First-principles data

r2SCAN run on diffusion of Zn along the Cu(111)–Ti(0001) coincidence boundary, 4:3 interface supercell, azimuthal rotation 30°, misfit strain of -0.6% and -0.6% taken up by Ti (remark: this method missed its lab check; an idealized interface) finished: ΔE_sub of Zn relative to the most stable Zn state there = 0.00 eV, relative energy of the substitutional Zn–vacancy pair on Cu sites, referenced to the most stable Zn state there = 0.65 eV, relative energy of the Zn interstitial or interstitialcy, referenced to the most stable Zn state there = 1.20 eV